BEEF-vdW run on Nb5WC2N4 in Imm2, neutral N vacancy (next to 6 Nb), 24-atom cell, from the pure elements (remark: doubtful: it includes the strain energy of another functional's geometry) finished: defect formation energy = 3.64 eV